First-principles data

| compound | symmetry | case | functional | remark | formation energy [eV/atom] |
|---|---|---|---|---|---|
| ordered Mg$_{0.5}$Cd$_{0.5}$S$_{0.75}$Se$_{0.25}$ | Pmmm | - | SOGGA11 | - | -0.95 |
| Ge3SiC4 | Cm | - | DFT-PBEsol | - | 0.66 |
| ZrSe$_{2}$ | Fd$\bar{3}$m | - | DFT-r2SCAN | - | -1.57 |
| ordered Cd$_{0.8}$Hg$_{0.2}$S$_{0.4}$Se$_{0.6}$ | Cm | - | BLYP+D3 | doubtful: it includes the strain energy of another functional's geometry | -0.72 |
| IrRh | Pmmn | - | SevenNet-l3i5 (machine-learned potential) | - | -0.03 |
| AgCuNiSn | P2$_{1}$/m | - | MACE-MPA-0 (machine-learned potential) | - | -0.01 |
| Na$_{2}$FeBr$_{4}$ | Cmmm | - | MACE-MPA-0 (machine-learned potential) | - | -1.21 |
| HfCoSi | P4/nmm | - | DFT (LDA) | doubtful: it includes the strain energy of another functional's geometry | -0.90 |
| CdHg3Se2S2 | Cmm2 | - | AM05 | doubtful: it includes the strain energy of another functional's geometry | -0.28 |
| γ-H$_{4}$NBr | - | 2D sheet, thickness 1 layer | PET-OMat-S+D3(BJ) (machine-learned potential) | - | -0.65 |
| Bi2Sb4O8BrCl | I4/mmm | - | SevenNet-0 (machine-learned potential) | - | -1.28 |
| K$_{2}$LiAlP$_{2}$ | Ibam | - | DFT (LDA) | - | -0.71 |